First-principles data

## orthorhombic CrAs2 (chromium diarsenide) in Cmc2_1, (010) slab, 5.7 Å slab
GGA-PBEsol results
remark: doubtful
work function: 4.86 eV

## orthorhombic BaRu2O6 in Pbam
r²SCAN results
formation energy: -1.55 eV per atom

## tetragonal CsAgCl3 in I4/mmm, neutral C at an interstitial site (C_i), 40-atom cell, chemical potentials of the pure elements
GGA-PBEsol results
formation energy: 3.27 eV

## rhombohedral ordered ScTe0.5S0.5 in R3m, neutral S antisite on the Te site (STe), 28-atom cell, chemical potentials of the pure elements
mBEEF results
remark: doubtful: it includes the strain energy of another functional's geometry
formation energy: -0.99 eV

## monoclinic Ba2ZnSi2O7 in C2/c
HSE results
formation energy: -2.87 eV per atom

## VRuCoGa in F-43m, (110) surface, 4.1 Å film
GGA-PBEsol results
net magnetic moment: 0.00 μB per atom

## monoclinic Y6CoCu5 in C2/m, Au dopant on a Cu site (AuCu) (site 2 of 3), on 1 of 10 sublattice sites
r²SCAN results
lattice constant a: 8.459 Å
lattice constant b: 14.63 Å
lattice constant c: 4.887 Å
mean distance from the doped site to its 8 nearest neighbours: 3.025 Å
change in volume per atom: 1.083 %

## In2HgTe2 in P-1
LDA results
density of states within about 0.4 eV of the Fermi level: 0.356 states/eV per atom